Simulation summary

Y8SiTe4S3 (R-3m) was studied in HSE06, where its calculated band gap equals 0.0 eV.
Pt4La3Ge2 (C2/m) was studied in r²SCAN, where its calculated band gap equals 0.0 eV.
Sn4IrNi (P4/mmm) was studied in r²SCAN, where its calculated band gap equals 0.0 eV.
SrMn2P4O14 (P-1) was studied in HSE06, where its calculated band gap equals 3.2 eV.
PbRb2GeO4 (Pmmn) was studied in HSE06, where its calculated band gap equals 4.5 eV.
Mg4CaBa5 (P4/mmm) was studied in r²SCAN, where its calculated band gap equals 0.0 eV.
SnCeBa2O6 (Fm-3m) was studied in r²SCAN, where its calculated band gap equals 2.6 eV.
Within HSE06, C11H18CdO10 (P-1) is found to have a calculated band gap of 4.9 eV.
AuPtRb2O4 (Amm2) was studied in HSE06, where its calculated band gap equals 1.7 eV.
Within HSE06, EuKO2 (P63/mmc) is found to have a calculated band gap of 3.3 eV.
MoTeSe (R3m) was studied in GW (G₀W₀@r2SCAN), where its calculated band gap equals 1.1 eV.
RbNaBi2O4 (C2) was studied in HSE06, where its calculated band gap equals 3.1 eV.
In2TiTa2Se6 (C2/m) was studied in HSE06, where its calculated band gap equals 0.0 eV.
CuGeP2 (I-42d) was studied in r²SCAN, where its calculated band gap equals 0.0 eV.
In2MgCa3 (P4/mmm) was studied in r²SCAN, where its calculated band gap equals 0.0 eV.
Within HSE06, WSr2NaO6 (P21/c) is found to have a calculated band gap of 0.8 eV.
Np2BaRb2O7 (I4/mmm) was studied in HSE06, where its calculated band gap equals 2.5 eV.
Within HSE06, Fr2KGa9 (I-4m2) is found to have a calculated band gap of 0.5 eV.
GaPtRh3 (C2/c) was studied in HSE06, where its calculated band gap equals 0.0 eV.
half-Heusler BiPtCe was studied in HSE06, where its calculated band gap equals 0.1 eV.
Within HSE06, Cd3YbO4 (Cmmm) is found to have a calculated band gap of 0.0 eV.
Within HSE06, Ag2Mn3P4O14 (P-1) is found to have a calculated band gap of 3.5 eV.
La6GeAs3Cl2 (C2/m) was studied in r2SCAN+rVV10, where its calculated band gap equals 0.0 eV.
CeHS (P63/mmc) was studied in HSE06, where its calculated band gap equals 2.1 eV.